DFT results

When Mn in an interstitial position (Mn_i) in cubic Y2O3 (in the lowest form on its migration path) is calculated with r²SCAN (remark: depends on the cell's size; a rival form or path lies close; the supercell may bias an open shell's anisotropy; not checked against measurements), the P_min (q = +3, EF at VBM), lowest principal value of the elastic dipole tensor Pij (P > 0 for expansion) is 7.5 eV, the elastic dipole P_mid (intermediate eigenvalue, positive for outward expansion of the crystal), charge +3, EF = VBM is 14.0 eV and the P_max(q = +3, EF = E_VBM), largest eigenvalue of the elastic dipole tensor (positive = expansion) is 15.9 eV.
When a Nb-on-Si substitution (NbSi) in 4H-SiC (No. 186) (in its lowest form at each charge) is calculated with HSE06 (remark: not checked against measurements), the P_min (q = +1, EF at VBM), lowest principal value of the elastic dipole tensor Pij (P > 0 for expansion) is 3.5 eV, the elastic dipole P_mid (intermediate eigenvalue, positive for outward expansion of the crystal), charge +1, EF = VBM is 13.4 eV and the P_max(q = +1, EF = E_VBM), largest eigenvalue of the elastic dipole tensor (positive = expansion) is 13.4 eV.
We ran HSE06 on Fe in an interstitial position (Fe_i) in θ-Al2O3 (in the lowest form on its migration path) (remark: the supercell may bias an open shell's anisotropy; not checked against measurements) and found that its P_min (q = +1, EF at VBM), lowest principal value of the elastic dipole tensor Pij (P > 0 for expansion) is 10.6 eV, its elastic dipole P_mid (intermediate eigenvalue, positive for outward expansion of the crystal), charge +1, EF = VBM is 14.4 eV and its P_max(q = +1, EF = E_VBM), largest eigenvalue of the elastic dipole tensor (positive = expansion) is 20.8 eV.
We ran r²SCAN on N on O's site next to Y on Zr's site in ZrSiO4 (I41/amd) (in its lowest form at each charge) (remark: the pair may not be bound; not checked against measurements) and found that its P_min (q = -2, EF at VBM), lowest principal value of the elastic dipole tensor Pij (P > 0 for expansion) is 15.9 eV, its elastic dipole P_mid (intermediate eigenvalue, positive for outward expansion of the crystal), charge -2, EF = VBM is 16.1 eV and its P_max(q = -2, EF = E_VBM), largest eigenvalue of the elastic dipole tensor (positive = expansion) is 22.0 eV.